Computed values

Compound & Symmetry & Functional & Result \\
\hline
Ca2VO3(AsO4) & Cm & r2SCAN & refractive index for light polarized along the b axis 1.756; n for E ∥ (θ = 4° from z, φ = 180° from x) 1.768; n for E ∥ (θ = 86° from z, φ = 0° from x) 1.808 \\
Sr$_{4}$LiSi$_{4}$N$_{8}$F & No. 104 & r2SCAN & ordinary refractive index 2.049; refractive index for polarisation parallel to the c-axis 2.061 \\
SrOHCl & No. 186 & r2SCAN & ordinary refractive index 1.630; refractive index for polarisation parallel to the c-axis 1.611 \\
Sr$_{7}$H$_{12}$Br$_{2}$ & No. 174 & r2SCAN & ordinary refractive index 1.948; refractive index for polarisation parallel to the c-axis 1.927 \\